Simulation summary

When the NdFeO3 perovskite (121) surface is calculated with r²SCAN (remark: 4f levels left out), the ionisation energy is 5.2 eV.

When the GaGeSe (0001) surface (R-3m, #166) is calculated with r²SCAN, the ionisation energy is 5.2 eV.